Computed values

| Crystal | System | Functional | Remark | Principal ²⁹Si hyperfine value (smallest in size) [MHz] | Principal ²⁹Si hyperfine value (middle in size) [MHz] | Principal ²⁹Si hyperfine value (largest in size) [MHz] |
|---|---|---|---|---|---|---|
| Si-I | (Au(Si) + In(Si)) complex, charge 0, spin 1, about C3v symmetry, nucleus: Si with 3 Si at 2.33 to 2.35 Å and 1 In at 2.54 Å, 4.26 Å from the atom with the most spin, mean of 3 alike | HSE06 | the ground state is unsure; the isotropic part lacks core polarization | -3.23 | -3.40 | -11.6 |